Task: estimate the r²SCAN+rVV10 result for monolayer MoSSe (Se side down) on Ti(11-20) (remark: the sheet didn't stay whole).
Answer: unrelaxed work of separation 3.78 J/m², spacing 2.06 Å, work function of the contact 3.33 eV and change of vacuum level on adding the sheet 2.01 eV

Task: estimate the vdW-DF-cx result for Sc$_{2}$Mg$_{2}$N (#164).
Answer: volume 19 Å³/atom

Task: estimate the r²SCAN+rVV10 result for hexagonal Ti(0001) on a cubic Rb$_{2}$O(111) substrate.
Answer: shortest distance across 3.76 Å and interface dipole 3.14 eV

Q: What does r²SCAN+rVV10 give for α-Pt$_{2}$Si(100) on an orthorhombic CaZrO$_{3}$(010) substrate, lattice match 4?
A: The shortest distance across is 1.68 Å and the interface dipole is 1.33 eV.

Q: What does r²SCAN+rVV10 with HSE06 band edges give for Fe(110) deposited on SnO2-terminated cubic perovskite-structured BaSnO$_{3}$(001)?
A: The electron barrier is -0.496 eV.

Q: What does r²SCAN+rVV10 give for Fm-3m Al(100) on P4/mmm K2PtCl4(111)?
A: The shortest distance across is 2.29 Å and the interface dipole is 0.348 eV.

Task: estimate the r²SCAN+rVV10 result for Fd-3m ZrMo2(110) on Fm-3m CdF2(110).
Answer: shortest distance across 2.05 Å and interface dipole 0.142 eV

Q: What does r²SCAN+rVV10 give for tetragonal SnO$_{2}$(110) on a cubic TlBr(110) substrate?
A: The work of separation is 0.807 J/m², the shortest distance across is 2.38 Å and the interface dipole is 1.31 eV.

Q: What does r²SCAN+rVV10 with HSE06 band edges give for rhombohedral HgIn(10$\bar{1}$4) on an orthorhombic AlGaN$_{2}$(010) [wurtzite (10-10)] substrate (remark: this method failed a lab check: a barrier's change between two metals on one substrate)?
A: The electron barrier is 2.08 eV and the hole barrier is 2.31 eV.

Q: What does r²SCAN+rVV10 give for fcc Cu(111) on a trigonal La$_{2}$O$_{3}$(0001) substrate (remark: this method failed a lab check: work of separation)?
A: The work of separation is 0.945 J/m².

Task: estimate the HSE06+SOC result for the GaAs$_{0.5}$P$_{0.5}$–Zn$_{0.75}$Mg$_{0.25}$S$_{0.25}$Se$_{0.75}$ heterointerface, strained to GaAs$_{0.5}$P$_{0.5}$ (110).
Answer: hole barrier from the first layer into the second 0.967 eV, computed first layer's gap 2.01 eV and computed second layer's gap 2.71 eV

Q: What does r²SCAN+rVV10 with HSE06 band edges give for Fm-3m PbF2(110) on P21/c As2S3(010)?
A: The valence offset (film less substrate) is -1.10 eV and the conduction offset (film less substrate) is 1.63 eV.

Q: What does r²SCAN+rVV10 give for tetragonal BiOBr(001) on a cubic SrTiO$_{3}$(100) substrate?
A: The work of separation is 0.449 J/m², the shortest distance across is 2.94 Å and the interface dipole is -0.807 eV.

Task: estimate the r²SCAN+rVV10 result for F-43m GaAs(111)A on R-3m TlErS2(0001), fit 2.
Answer: work of separation 0.308 J/m², shortest distance across 2.84 Å and interface dipole 0.286 eV

Q: What does r²SCAN+rVV10 with HSE06 band edges give for tetragonal MgF$_{2}$(100) grown on tetragonal Ba$_{2}$ZnN$_{2}$(001), lattice match 3?
A: The valence offset (film less substrate) is -8.58 eV and the conduction offset (film less substrate) is -0.127 eV.

Task: estimate the r²SCAN+rVV10 result for Fm-3m YSb(100) on Fd-3m Ge(110), fit 2 (remark: this method failed a lab check: work of separation).
Answer: work of separation 1.04 J/m²